First-principles data

According to r2SCAN ΔSCF, an O atom (of a hydroxyl; neighbours Ga at 1.98 Å (which has 5 O), Zn at 2.04 Å (5 O), Ga at 2.26 Å (5 O); H at 0.967 Å; 0.97 Å from the defect) at interstitial H (charge +1; as a hydroxyl; nearest metals Zn at 2.4 Å, Ga at 2.6 Å, Ga at 2.6 Å, In at 3.1 Å and Zn at 3.2 Å) in amorphous InGaZnO4 of low density (5.53 g/cm³) (remark: a learned potential made the glass; without the cell's charged background, about 0.2 eV higher per unit of positive charge) has an O 1s XPS binding energy shift vs. the mean over O atoms in the defect-free film of 1.79 eV. According to HSE06 ΔSCF on r2SCAN+rVV10 geometries, an O atom (in CH3O3S; bonded to S, and to Zn of the surface; accepting an H bond from O; one of 3 alike) of the adsorbed product of the step OH* + MeSO3H → O3SMe* + H2O on (0001)-oriented wurtzite-phase ZnO, surface-hydroxylated to 5.6 bridging OH groups/nm² (coverage 0.92 per nm²) (remark: not checked against measurements; the slab has an unscreened polarization field; the product may have lower forms) has an O 1s binding energy shift relative to O bonded to S in gas-phase methanesulfonic acid of -2.27 eV.